Crystal  Space group  Method  Result
La$_{3}$Ir$_{7}$Ga$_{2}$  R-3m  r²SCAN  minimum iridium–gallium bond distance d$_{min}$ 2.53 Å; nearest-neighbour Ir–Ir distance 2.68 Å; minimum lanthanum–iridium bond distance d$_{min}$ 3.15 Å; minimum lanthanum–gallium bond distance d$_{min}$ 3.20 Å
Ti$_{2}$Pt$_{3}$Al  Cmmm  r²SCAN  minimum platinum–aluminum bond distance d$_{min}$ 2.67 Å; minimum titanium–platinum bond distance d$_{min}$ 2.67 Å
Tl3Pu3HfTe8  R-3m  r²SCAN+rVV10  minimum hafnium–tellurium bond distance d$_{min}$ 2.92 Å; minimum plutonium–tellurium bond distance d$_{min}$ 3.12 Å; minimum thallium–tellurium bond distance d$_{min}$ 3.41 Å
Mn2TiGa  Fm-3m  r²SCAN  minimum manganese–gallium bond distance d$_{min}$ 2.64 Å; minimum manganese–titanium bond distance d$_{min}$ 2.64 Å
Ca2Pd3CuAl4  P-4m2  r²SCAN  minimum copper–aluminum bond distance d$_{min}$ 2.47 Å; minimum palladium–aluminum bond distance d$_{min}$ 2.47 Å; minimum calcium–palladium bond distance d$_{min}$ 3.24 Å
Dy$_{12}$C$_{6}$I$_{17}$  C2/c  r²SCAN+rVV10  nearest-neighbour C–C distance 1.40 Å; minimum dysprosium–carbon bond distance d$_{min}$ 2.18 Å; minimum dysprosium–iodine bond distance d$_{min}$ 2.92 Å
FrNb(PO$_{4}$)$_{2}$  C2/m  r²SCAN  minimum phosphorus–oxygen bond distance d$_{min}$ 1.48 Å; minimum niobium–oxygen bond distance d$_{min}$ 1.94 Å; minimum francium–oxygen bond distance d$_{min}$ 3.23 Å
La$_{2}$RhSi$_{2}$  C2/m  r²SCAN  nearest-neighbour Si–Si distance 2.39 Å; minimum rhodium–silicon bond distance d$_{min}$ 2.47 Å; minimum lanthanum–rhodium bond distance d$_{min}$ 3.00 Å; minimum lanthanum–silicon bond distance d$_{min}$ 3.06 Å
tricalcium tellurate  R-3  r²SCAN  minimum tellurium–oxygen bond distance d$_{min}$ 1.93 Å; minimum calcium–oxygen bond distance d$_{min}$ 2.29 Å
Sr$_{4}$SnSe$_{5}$  I4  r²SCAN+rVV10  minimum tin–selenium bond distance d$_{min}$ 2.76 Å; minimum strontium–selenium bond distance d$_{min}$ 3.09 Å
NaY(CN2)2  Pbcn  r²SCAN  minimum carbon–nitrogen bond distance d$_{min}$ 1.21 Å; minimum yttrium–nitrogen bond distance d$_{min}$ 2.32 Å; minimum sodium–nitrogen bond distance d$_{min}$ 2.51 Å
V$_{2}$Fe$_{3}$Pt$_{4}$  C2/m  r²SCAN  nearest-neighbour Fe–Fe distance 2.60 Å; minimum vanadium–iron bond distance d$_{min}$ 2.62 Å; minimum iron–platinum bond distance d$_{min}$ 2.64 Å
Ba$_{12}$MgAg$_{5}$  Immm  r²SCAN  nearest-neighbour Ag–Ag distance 2.87 Å; minimum barium–silver bond distance d$_{min}$ 3.40 Å; minimum barium–magnesium bond distance d$_{min}$ 3.94 Å
Tl$_{5}$GaI$_{6}$  C2/m  r²SCAN+rVV10  minimum gallium–iodine bond distance d$_{min}$ 3.30 Å; minimum thallium–iodine bond distance d$_{min}$ 3.44 Å
BaSr$_{2}$In$_{6}$O$_{12}$  P-6  r²SCAN  minimum indium–oxygen bond distance d$_{min}$ 2.16 Å; minimum strontium–oxygen bond distance d$_{min}$ 2.48 Å; minimum barium–oxygen bond distance d$_{min}$ 2.73 Å
Na$_{4}$MnTeO$_{6}$  C2  r²SCAN+U  minimum tellurium–oxygen bond distance d$_{min}$ 1.95 Å; minimum manganese–oxygen bond distance d$_{min}$ 2.20 Å; minimum sodium–oxygen bond distance d$_{min}$ 2.29 Å
dhcp samarium metal  -  r²SCAN  nearest-neighbour Sm–Sm distance 3.61 Å
Sc$_{6}$Pt$_{5}$Ag  Immm  r²SCAN  minimum scandium–platinum bond distance d$_{min}$ 2.79 Å; minimum scandium–silver bond distance d$_{min}$ 2.89 Å
Pt$_{3}$CuAl$_{2}$  P4/mmm  r²SCAN  minimum platinum–aluminum bond distance d$_{min}$ 2.57 Å; minimum platinum–copper bond distance d$_{min}$ 2.69 Å
C18H18O4S2  C2  r²SCAN+rVV10  minimum carbon–hydrogen bond distance d$_{min}$ 1.08 Å; minimum carbon–oxygen bond distance d$_{min}$ 1.22 Å; nearest-neighbour C–C distance 1.38 Å; minimum carbon–sulfur bond distance d$_{min}$ 1.76 Å
AgScS$_{2}$  R3m  r²SCAN  minimum scandium–sulfur bond distance d$_{min}$ 2.59 Å; minimum silver–sulfur bond distance d$_{min}$ 2.81 Å
AgNi$_{2}$AuO$_{4}$  P-6m2  r²SCAN+U  minimum nickel–oxygen bond distance d$_{min}$ 1.98 Å; minimum gold–oxygen bond distance d$_{min}$ 2.01 Å; minimum silver–oxygen bond distance d$_{min}$ 2.05 Å
CaMgNi2In4  Amm2  r²SCAN  minimum nickel–indium bond distance d$_{min}$ 2.64 Å; minimum magnesium–nickel bond distance d$_{min}$ 2.77 Å; minimum calcium–nickel bond distance d$_{min}$ 2.83 Å
Na$_{3}$MnF$_{7}$  Cm  r²SCAN+U  minimum manganese–fluorine bond distance d$_{min}$ 1.81 Å; minimum sodium–fluorine bond distance d$_{min}$ 2.08 Å